First-principles data

Ca2CoOsSi2 (No. 115); r2SCAN meta-GGA; magnetization M: 0.00 μB per atom
CaZrPd2 (P4/mmm); r2SCAN meta-GGA; magnetization M: 0.00 μB per atom
HoCo4Ni (P-6m2); r2SCAN meta-GGA (remark: 4f moments left out); magnetization M: 1.12 μB per atom
Ho2O2Se (No. 164); r2SCAN+rVV10 (remark: 4f moments left out); magnetization M: 0.00 μB per atom
RbPr2Te3 (No. 164); r2SCAN+rVV10 (remark: 4f moments left out); magnetization M: 0.00 μB per atom
Hf3Pd12Zn (No. 123); r2SCAN meta-GGA; magnetization M: 0.00 μB per atom
RbNaPrNbO5 (No. 129); r2SCAN meta-GGA (remark: 4f moments left out); magnetization M: 0.00 μB per atom
NdBrF2 (No. 11); r2SCAN+rVV10 (remark: 4f moments left out); magnetization M: 0.00 μB per atom
antifluorite K2Se (Fm-3m); r2SCAN+rVV10; magnetization M: 0.00 μB per atom
Zr3Mn8Al (No. 156); r2SCAN meta-GGA; magnetization M: 0.00 μB per atom
AgAlCr4Te8 (No. 216); r2SCAN meta-GGA (remark: the magnetic order is undecided); magnetization M: 0.86 μB per atom
Ta4FeSi (No. 124); r2SCAN meta-GGA; magnetization M: 0.00 μB per atom
Ca2Ge3O8 (C2/m); r2SCAN+rVV10; magnetization M: 0.00 μB per atom
As2TeSe2 (No. 166); optB86b-vdW; magnetization M: 0.00 μB per atom
La8Ge5Se (I-4); r2SCAN meta-GGA (remark: the magnetic order is undecided); magnetization M: 0.12 μB per atom
Na3SiO3(NH2) (No. 2); r2SCAN meta-GGA; magnetization M: 0.00 μB per atom
Ba3ZrNb5O12 (No. 129); r2SCAN meta-GGA; magnetization M: 0.00 μB per atom
SrSn3O4 (No. 190); r2SCAN meta-GGA; magnetization M: 0.00 μB per atom
Ti4CN3 (No. 139); r2SCAN meta-GGA; magnetization M: 0.00 μB per atom
Mg5HgO6 (C2/m); r2SCAN meta-GGA; magnetization M: 0.00 μB per atom
AgCd2InSe4 (No. 121); r2SCAN meta-GGA; magnetization M: 0.00 μB per atom
MgZnSeS (R3m); r2SCAN meta-GGA; magnetization M: 0.00 μB per atom
Mn2FeSn3 (No. 65); r2SCAN meta-GGA; magnetization M: 0.00 μB per atom
Rb2SiSeS2 (No. 2); r2SCAN+rVV10; magnetization M: 0.00 μB per atom
YRhAg (No. 63); r2SCAN meta-GGA; magnetization M: 0.00 μB per atom
La2GaP (No. 63); r2SCAN meta-GGA; magnetization M: 0.00 μB per atom
PbZrO4 (No. 30); r2SCAN meta-GGA; magnetization M: 0.00 μB per atom
Ti3O4 (No. 139); DFT (PBEsol); magnetization M: 0.00 μB per atom
Zr3Ga5 (No. 63); r2SCAN meta-GGA; magnetization M: 0.00 μB per atom
AgHg2AlTe4 (I-42m); r2SCAN meta-GGA; magnetization M: 0.00 μB per atom
B2 ZrZn; r2SCAN meta-GGA; magnetization M: 0.00 μB per atom
Zn7MnHf8F48 (No. 148); PBE0 (remark: the magnetic order is undecided); magnetization M: 0.08 μB per atom